Computed values

We ran PBEsol on the band of the bend of OH bonded to Zr (mixed with the torsion of OH bonded to Si; one mode per cell) at the reacting site after the step Zr-O-H* + HfCl4 → Zr-O-HfCl3* + HCl (earlier: ZrCl4 binds at O-H and loses Cl as HCl, then H2O replaces the grafted group's Cl with OH, releasing HCl (three times)) on α-cristobalite SiO2(101) with a single-silanol density of 4.9 nm⁻² (lateral cell size 1.6 nm²) (remark: such values missed their lab check in r2SCAN+rVV10; the product may have lower forms) and found that its harmonic wavenumber is 484 cm^-1.